Task: estimate the DFT-PBE result for Ni2AgSn (space group Fm-3m) (+0.8% biaxial strain in the (111) plane).
Answer: atomic volume 15.0 Å³/atom

Q: What does DFT-PBE give for ordered Hg0.25Zn0.75Se (space group P3m1)?
A: The atomic volume is 25.3 Å³/atom.